First-principles data

Crystal & Space group & Method & Frequency of the lowest Γ-point optical mode (negative values denote imaginary frequencies) [cm-1] \\
\hline
Pb4MgS4Se & R-3m, No. 166 & PBEsol & 34.95 \\
ordered Sn0.4Si0.1Ge0.5 & R3m, No. 160 & PET-OMAD-S (machine-learned potential) & 29.06 \\
InGa3PSb3 & Pmm2, No. 25 & PET-OMat-S (machine-learned potential) & 36.99 \\
HfZrS3Te & P3m1, No. 156 & rVV10 & 25.21 \\